Calculated properties

[RPA@r²SCAN] rhombohedral ordered AgMg0.5Hg0.5F3 [R-3]: formation energy = -2.00 eV/atom
[HSE06 hybrid DFT] pyrochlore Lu2Hf2O7 [Fd-3m] (remark: doubtful: it includes the strain energy of another functional's geometry): formation energy = -3.60 eV/atom
[DSH] HgCd3S2Se2 [R3m]: calculated band gap = 1.40 eV
[DFT (PBEsol)] tetragonal Pd2Au2Zn [I4/mmm]: phonon-limited resistivity at 300 K = 2.8 μΩ cm
[DFT (PBEsol)] tetragonal CsNaHgS2 [I-4m2]: bulk modulus = 24 GPa
[DFT (PBEsol)] monoclinic ZrSc5C3 [Cm]: formation energy = -0.53 eV/atom
[rVV10] rhombohedral Cd3InAlS6 [R3m]: lowest optical phonon at the zone centre (negative if imaginary) = 23.70 cm⁻¹
[DFT-LDA] Ruddlesden–Popper Sr3Ti2O7 [I4/mmm], -0.8% biaxial strain in the (001) plane: energy relative to the unstrained cell = 1.942 meV/atom, mean in-plane stress, positive in tension = -2.909 GPa